## SnZnK<sub>2</sub>Te<sub>4</sub> [I-42m]
r²SCAN+SOC results
valence spin splitting: 38 meV
conduction spin splitting: 3 meV
conduction spin splitting coefficient α: 0.14 eV Å

## Fr2Al2Sb2O7 [P-3m1]
r²SCAN+SOC results
valence spin splitting: 0.00 meV
valence spin splitting coefficient α: 0.00 eV Å
conduction spin splitting: 0.00 meV
conduction spin splitting coefficient α: 0.00 eV Å

## TiBa<sub>2</sub>S<sub>4</sub> [I4/mmm]
r²SCAN+SOC results
valence spin splitting: 0.00 meV
valence spin splitting coefficient α: 0.00 eV Å
conduction spin splitting: 0.00 meV
conduction spin splitting coefficient α: 0.00 eV Å

## C<sub>4</sub>N<sub>2</sub>S<sub>2</sub>BrCl [Pnma]
r²SCAN+SOC results
valence spin splitting: 0.00 meV
valence spin splitting coefficient α: 0.00 eV Å
conduction spin splitting: 0.00 meV
conduction spin splitting coefficient α: 0.00 eV Å

## Tl6PoO6 [R-3]
r²SCAN+SOC results
valence spin splitting: 0.00 meV
valence spin splitting coefficient α: 0.00 eV Å
conduction spin splitting: 0.00 meV
conduction spin splitting coefficient α: 0.00 eV Å

## SnSi<sub>2</sub>Te<sub>6</sub> [C2/c]
r²SCAN+SOC results
valence spin splitting: 0.00 meV
valence spin splitting coefficient α: 0.00 eV Å
conduction spin splitting: 0.00 meV
conduction spin splitting coefficient α: 0.00 eV Å

## C<sub>7</sub>H<sub>15</sub>B<sub>10</sub>N [P-1]
r²SCAN+SOC results
valence spin splitting: 0.00 meV
valence spin splitting coefficient α: 0.00 eV Å
conduction spin splitting: 0.00 meV
conduction spin splitting coefficient α: 0.00 eV Å

## C<sub>14</sub>H<sub>15</sub>Cl<sub>2</sub>NS [P-1]
r²SCAN+SOC results
valence spin splitting: 0.00 meV
valence spin splitting coefficient α: 0.00 eV Å
conduction spin splitting: 0.00 meV
conduction spin splitting coefficient α: 0.00 eV Å

## Bi2WO6 [C2/m]
r²SCAN+SOC results
valence spin splitting: 0.00 meV
valence spin splitting coefficient α: 0.00 eV Å
conduction spin splitting: 0.00 meV
conduction spin splitting coefficient α: 0.00 eV Å

## PbNa<sub>2</sub>Rb<sub>3</sub>F<sub>9</sub> [P-3m1]
r²SCAN+SOC results
valence spin splitting: 0.00 meV
valence spin splitting coefficient α: 0.00 eV Å
conduction spin splitting: 0.00 meV
conduction spin splitting coefficient α: 0.00 eV Å

## C<sub>7</sub>H<sub>10</sub>O<sub>4</sub>S<sub>2</sub> [Cc]
r²SCAN+SOC results
valence spin splitting: 3 meV
conduction spin splitting: 0.00 meV

## PbCsAsCl<sub>6</sub> [P312]
r²SCAN+SOC results
valence spin splitting: 0.00 meV
conduction spin splitting: 0.00 meV

## Al<sub>2</sub>MgCa<sub>4</sub>Si<sub>3</sub>O<sub>14</sub> [P1]
r²SCAN+SOC results
valence spin splitting: 0.00 meV
conduction spin splitting: 0.00 meV

## BiY<sub>4</sub>LiS<sub>8</sub> [R3m]
r²SCAN+SOC results
valence spin splitting: 0.00 meV
conduction spin splitting: 0.00 meV

## GaPSe<sub>2</sub>S<sub>2</sub> [P1]
r²SCAN+SOC results
valence spin splitting: 5 meV
valence spin splitting coefficient α: 0.13 eV Å
conduction spin splitting: 0.00 meV
conduction spin splitting coefficient α: 0.05 eV Å

## SnP<sub>2</sub>O<sub>3</sub>Cl<sub>8</sub> [P-1]
r²SCAN+SOC results
valence spin splitting: 0.00 meV
valence spin splitting coefficient α: 0.00 eV Å
conduction spin splitting: 0.00 meV
conduction spin splitting coefficient α: 0.00 eV Å

## Ca7H12At2 [P-6]
r²SCAN+SOC results
valence spin splitting: 84 meV
conduction spin splitting: 2 meV

## C<sub>6</sub>H<sub>12</sub>N<sub>2</sub>O<sub>4</sub>Pd [P-1]
r²SCAN+SOC results
valence spin splitting: 0.00 meV
valence spin splitting coefficient α: 0.00 eV Å
conduction spin splitting: 0.00 meV
conduction spin splitting coefficient α: 0.00 eV Å

## CaPdSeO6 [P312]
r²SCAN+SOC results
valence spin splitting: 71 meV
conduction spin splitting: 18 meV

## RbSbH<sub>2</sub>Br<sub>8</sub> [P-1]
r²SCAN+SOC results
valence spin splitting: 0.00 meV
valence spin splitting coefficient α: 0.00 eV Å
conduction spin splitting: 0.00 meV
conduction spin splitting coefficient α: 0.00 eV Å

## C<sub>6</sub>H<sub>4</sub>Ag<sub>2</sub>AsNO<sub>6</sub> [P2<sub>1</sub>]
r²SCAN+SOC results
valence spin splitting: 6 meV
conduction spin splitting: 0.00 meV

## Sr<sub>2</sub>Rb<sub>2</sub>TeO<sub>6</sub> [C2/m]
r²SCAN+SOC results
valence spin splitting: 0.00 meV
valence spin splitting coefficient α: 0.00 eV Å
conduction spin splitting: 0.00 meV
conduction spin splitting coefficient α: 0.00 eV Å

## Sr<sub>6</sub>N<sub>3</sub>HCl<sub>2</sub> [P-3m1]
r²SCAN+SOC results
valence spin splitting: 0.00 meV
valence spin splitting coefficient α: 0.00 eV Å
conduction spin splitting: 0.00 meV
conduction spin splitting coefficient α: 0.00 eV Å

## C<sub>18</sub>H<sub>12</sub>Cl<sub>3</sub>OP [P-1]
r²SCAN+SOC results
valence spin splitting: 0.00 meV
valence spin splitting coefficient α: 0.00 eV Å
conduction spin splitting: 0.00 meV
conduction spin splitting coefficient α: 0.00 eV Å

## C<sub>26</sub>H<sub>10</sub>F<sub>2</sub>N<sub>4</sub>S<sub>2</sub> [P-1]
r²SCAN+SOC results
valence spin splitting: 0.00 meV
valence spin splitting coefficient α: 0.00 eV Å
conduction spin splitting: 0.00 meV
conduction spin splitting coefficient α: 0.00 eV Å

## C<sub>22</sub>H<sub>30</sub>N<sub>4</sub>O<sub>6</sub> [P-1]
r²SCAN+SOC results
valence spin splitting: 0.00 meV
valence spin splitting coefficient α: 0.00 eV Å
conduction spin splitting: 0.00 meV
conduction spin splitting coefficient α: 0.00 eV Å

## HgKAsCl<sub>6</sub> [P312]
r²SCAN+SOC results
valence spin splitting: 0.00 meV
conduction spin splitting: 0.00 meV

## ScOF [Pbca]
r²SCAN+SOC results
valence spin splitting: 0.00 meV
valence spin splitting coefficient α: 0.00 eV Å
conduction spin splitting: 0.00 meV
conduction spin splitting coefficient α: 0.00 eV Å

## BeK<sub>2</sub>F<sub>4</sub> [Pnma]
r²SCAN+SOC results
valence spin splitting: 0.00 meV
valence spin splitting coefficient α: 0.00 eV Å
conduction spin splitting: 0.00 meV
conduction spin splitting coefficient α: 0.00 eV Å

## ordered Cs<sub>0.5</sub>K<sub>0.5</sub>I [R-3m]
r²SCAN+SOC results
valence spin splitting: 0.00 meV
valence spin splitting coefficient α: 0.00 eV Å
conduction spin splitting: 0.00 meV
conduction spin splitting coefficient α: 0.00 eV Å

## Tl<sub>2</sub>RbCs<sub>3</sub>H<sub>6</sub> [P-3m1]
r²SCAN+SOC results
valence spin splitting: 0.00 meV
valence spin splitting coefficient α: 0.00 eV Å
conduction spin splitting: 0.00 meV
conduction spin splitting coefficient α: 0.00 eV Å

## BiClF<sub>2</sub> [Cmcm]
r²SCAN+SOC results
valence spin splitting: 0.00 meV
valence spin splitting coefficient α: 0.00 eV Å
conduction spin splitting: 0.00 meV
conduction spin splitting coefficient α: 0.00 eV Å